Simulation summary

When InCu2Dy2 (P4/mbm, tetragonal) is calculated with r2SCAN, the formation energy from the elements is -0.5 eV atom⁻¹.
When MgB2S4 (P2_1/c, monoclinic) is calculated with r2SCAN, the formation energy from the elements is -0.8 eV atom⁻¹.